surface dissociation step C$_{2}$H$_{6}$(ad) → 2 CH$_{3}$(ad) on iridium(100) by optB88-vdW//rev-vdW-DF2 (remark: the same calculation in rev-vdW-DF2 missed its lab check; only an estimate, as no saddle converged) → transition-state energy relative to the adsorbed reactant 1.50 eV, apparent activation energy relative to the gas-phase reactant 1.15 eV